DFT results

[HSE06 hybrid DFT] Cs₂LiAl₃F₁₂ (space group #166), aluminum-on-lithium antisite defect (remark: further charges may be stable): transition level ε(+2/0) measured from the VBM = 8.10 eV, transition level ε(+2/0) measured down from the CBM = 1.52 eV
[HSE06 hybrid DFT] zinc-blende InP, magnesium–vacancy defect pair (Mg_In–V_In) (remark: Mg_In–v_In(0) can rearrange into a lower defect; the host may rearrange around Mg_In–v_In(0); Mg_In–v_In can rearrange into a lower defect): transition level ε(0/−3) measured from the VBM = 1.17 eV, transition level ε(0/−3) measured down from the CBM = 0.18 eV
[HSE06 hybrid DFT] anatase (TiO₂), niobium–yttrium defect pair (Nb_Ti–Y_Ti): transition level ε(+1/0) measured from the VBM = 0.89 eV, transition level ε(+1/0) measured down from the CBM = 2.76 eV
[PBE0] m-ZrO₂, aluminum–gallium defect pair (Al_Zr–Ga_Zr) (remark: the host may rearrange around Al_Zr–Ga_Zr(+1)): transition level ε(+1/0) measured from the VBM = 0.91 eV